Task: estimate the DFT-r2SCAN result for Sr₃Ni₆As₂P₄ (Immm).
Answer: electrons per atom (filled shells, Ni 3d) 8.9, band centre from the Fermi level (filled shells, Ni 3d) -2.43 eV, electrons per atom (filled shells, As 4s) 1.7, band centre from the Fermi level (filled shells, As 4s) -11.68 eV, electrons per atom (filled shells, As 4p) 4.1 and band centre from the Fermi level (filled shells, As 4p) -3.82 eV